compound & space group & system & theory & remark & result & experiment \\
\hline
tetragonal La$_2$AgAu$_3$Sn$_4$ & #115 & neutral point defect Va$_{Au}$ (5-fold site), 30-atom simulation cell, with respect to the elemental phases & PBEsol & - & formation energy E$_f$ 0.76 eV & - \\
TiPt$_8$ & - & thin (100)-oriented layer, thickness ≈ 8 Å & PBEsol & - & a-axis lattice constant 3.892 Å; cell length b 8.299 Å; mean nearest-neighbour distance 2.680 Å; distance between the outermost atomic planes 6.826 Å & - \\
tetragonal Ba$_2$Mg$_4$Sn$_3$Bi & #115 & neutral point defect Va$_{Sn}$ (5-fold site), 30-atom simulation cell, with respect to the elemental phases & r2SCAN+SOC & doubtful: it includes the strain energy of another functional's geometry & formation energy E$_f$ 2.77 eV & - \\
monoclinic SrMn$_2$F$_6$ & #12 & (010) face, 6.1-Å-thick slab & HSE06 & not the ground state & mean nearest-neighbour distance 2.091 Å; distance between the top and bottom atomic planes of the slab 4.920 Å; minimum nearest-neighbour distance 1.930 Å & - \\
tetragonal Zr$_4$Mn & #87 & (100) face, 11.7-Å-thick slab & PBEsol & - & electronic density of states near the Fermi level (within about 0.2 eV) 1.083 states/eV per atom & - \\
Li2ScMnSe4 & P2/m & neutral Se vacancy (next to 3 Li, 2 Mn and 1 Sc), 32-atom cell & r2SCAN & - & average outward breathing displacement of the defect's nearest neighbours 0.240 Å; maximum change in position of a host atom 0.345 Å & - \\
β-lead(II) oxide & #57 & - & DD-RSH-CAM & - & calculated largest E$_g$ near the Fermi energy 3.211 eV; calculated ε(lowest unoccupied) − ε(highest occupied) 3.211 eV & band gap 2.7 eV (orthorhombic, indirect) \\
monoclinic ordered Cd$_{0.4}$Zn$_{0.6}$S & #5 & (100) face, 13.2-Å-thick slab & HSE06 & - & IP 6.28 eV & - \\